Computed values

Within CCSD(T)//ωB97X-D3(BJ), the gas-phase DEA reaction SiH₂(NCO) + e⁻ → SiH(NCO)⁻ + H (remark: not checked against measurements) is found to have a 0 K thermochemical limit for the reaction of 1.29 eV.
a WSe₂ monolayer covered by a parallel-oriented MoSe₂ monolayer in AbA BcB registry (sites lettered from the bottom, anions in capitals, strained to a common lattice, in an applied vertical field D/ε0, positive upward, atoms held fixed, steps are vacuum above minus below, without the applied field's own drop) was studied in DFT-LDA (remark: not checked against measurements), where its electrostatic potential step Δφ at 2 V/nm equals 2134.5 mV.
HfCl4 adsorbed on a full inhibitor layer of butylamine (bound by BuNH2 → C4H11N*; 1.7 per nm²), less one molecule per cell, on non-crystalline Si₃N₄ with 4.3 surface NH₂ and 4.3 surface NH per square nanometer (supercell area of 1.16 nm²) was studied in HSE06-D3(BJ)//r2SCAN+rVV10 (remark: not checked against measurements; one patch of a glass that a learned potential made; the slab has a lower form), where its energy of molecular adsorption, with negative values meaning bound equals -2.94 eV.
Within r2SCAN+rVV10//rev-vdW-DF2, adsorbed AlHCl₂ on the Al-terminated γ-TiAl(110) surface (remark: the same calculation in rev-vdW-DF2 missed its lab check on binding energies; the slab's lower magnetic state isn't used) is found to have a free energy of adsorption with harmonic vibrational contributions at 200 °C and 10 Pa of -0.86 eV, a free energy of adsorption with harmonic vibrational contributions at 300 °C and 10 Pa of -0.60 eV and a free energy of adsorption with harmonic vibrational contributions at 400 °C and 10 Pa of -0.34 eV.
Within r2SCAN meta-GGA, an O interstitial defect in platinum silicide (Pt₂Si) (space group I4/mmm) is found to have a ΔV_rel, 216-site supercell of 12.0 Å3, a distance from the point-defect atom to the closest silicon atom of 1.66 Å and a QTAIM charge of the O defect atom of -1.30 e.
single-layer WS₂ stacked on polar single-layer Ga₂S₃ with the α-In₂Se₃ structure ((2×2)/(√3×√3)R30° supercell, polar layer strained to match, polarization pointing toward WS₂ on its tetrahedral side) was studied in r2SCAN+rVV10 (remark: not checked against measurements), where its valence band maximum relative to the vacuum above (at 0.50 of the way from Γ to K in the supercell's folded zone) equals -5.798 eV, its fraction of the VBM state localized on layer 1 from the bottom equals 100 %, its fraction of the VBM state localized on layer 2 from the bottom equals 0.00 %, its conduction band minimum relative to the vacuum above (at K in the supercell's folded zone) equals -3.988 eV, its proportion of the conduction-band-edge state localised in layer 1 from the bottom equals 0.00 % and its proportion of the conduction-band-edge state localised in layer 2 from the bottom equals 100 %.
Within transition-state theory on r2SCAN+rVV10 (no better than guessing on published processes), the initial uptake of MoOCl4 with no inhibitor on bare NiSi(010), in the setting Pnma, whose b is the shortest axis versus amorphous SiO2 with 4.1 OH per nm² (10 Pa precursor partial pressure) (remark: this method missed its lab check on sticking probabilities; first steps on ideal surfaces, not a film's selectivity; one patch of a glass that a learned potential made; the slab has a lower form; this approach missed its lab check on selectivity; uptake on NiSi(010) may be too high) is found to have a decades of uptake selectivity, NiSi(010) over SiO₂, at 250 °C of 1.2, a decades of uptake selectivity, NiSi(010) over SiO₂, at 400 °C of 1.8 and a decades of uptake selectivity, NiSi(010) over SiO₂, at 550 °C of 2.3.
Within DD-r2SCAN, Al at a substitutional site complexed with O at a substitutional site in cubic diamond (C) (lowest formation energy configuration for each q) is found to have a P_min (q = -1, E_F at VBM), lowest principal value of the elastic dipole tensor P_ij (P > 0 for expansion) of 10.3 eV, an intermediate principal value of the elastic dipole tensor (positive = expansive) for charge state -1, Fermi level at the VBM of 28.6 eV and a maximum eigenvalue of the elastic dipole tensor P_ij for q = -1 and E_F = E_VBM (positive = expansive) of 60.7 eV.